First-principles data

formula; space group; system; method; remark; result
cubic AuIn2; Fm-3m; -; DFT (PBEsol); not checked against measurements; "total Fermi surface area, summed over both spins 27.4 Å⁻²; ⟨vF⟩ 12.4 ×10⁵ m/s; density of states at the Fermi level 0.349 states/(eV atom)"
cubic MgO; Fm-3m; tensile loading in the [111] direction, uniaxial stress state; r2SCAN meta-GGA; past the first instability in r2SCAN; "dilatation at 32.5% applied strain in tension 35.7 %; dilatation at 35% applied strain in tension 39.3 %; dilatation at 37.5% applied strain in tension 43.1 %; dilatation at 40% applied strain in tension 47.0 %; dilatation at 42.5% applied strain in tension 50.8 %; dilatation at 45% applied strain in tension 54.8 %"
gas-phase dissociative electron attachment e⁻ + SnMe2(tBu) → SnMe(tBu)⁻ + CH3; -; -; PBE0-D3(BJ)//ωB97X-D3(BJ); not checked against measurements; thermodynamic energy threshold E_thr at 0 K 0.81 eV
a-In-Ga-O (In:Ga = 3:1) containing an O_i defect; -; site whose relaxed q = 0 state is a peroxy group, bonds in Å: first O to Ga 2.07, In 2.25 and In 2.61, second O to In 2.05 and 2.19; HISS; "a learned potential made the glass; not checked against measurements, and a related check on crystals missed; one site in one model"; "trap depth Ec − Et (0/-2) 1.01 eV; trap level Et − Ev (0/-2) 2.21 eV"
adsorbed Pt cluster of size n = 6 on Ag(111); -; lowest-lying isomer found, unreacted with the support; DFT (PBEsol); the same calculation in r2SCAN+rVV10 missed its lab check; "energy gain per atom on clustering of isolated adatoms (positive if clustering is favourable) 1.03 eV; per-atom energy with the bulk metal as zero 1.14 eV; ΔE of fission into supported clusters of size 3 and 3 2.52 eV"
tetragonal TiAlN2; I4_1/amd; tin diffusing by the vacancy mechanism, ordered compound, not a random alloy, X_N–V_N pair (X = migrating atom); r2SCAN meta-GGA; "this method missed its lab check; diffusion in real samples may be far faster"; Ea for diffusion, equilibrium cv, vs. N2 6.24 eV
wurtzite AlN with Yb on 4.17% of the cation sites; -; stress-free, one quasi-random Al46Yb2N48 cell, single domain; DFT (PBEsol); not checked against measurements; "33 component of the piezoelectric stress tensor e 1.66 C m⁻²; 31 component of the piezoelectric stress tensor e -0.65 C m⁻²; 15 component of the piezoelectric stress tensor e -0.35 C m⁻²; thin-film piezoelectric stress constant e31,f (clamped) -1.22 C m⁻²"
Ta; Im-3m; large monolayer island on the (110) surface, unreconstructed, Wulff shape at 0 K from the step along [1-10], the step along [1-11] and the step along [001]; LDA on rescaled PBEsol geometries; the same calculation in r2SCAN+rVV10 missed its lab check; "ratio of maximum to minimum island width 1.33; island perimeter fraction of [1-10]-oriented steps 11 %; island perimeter fraction of [1-11]-oriented steps 49 %; island perimeter fraction of [001]-oriented steps 39 %"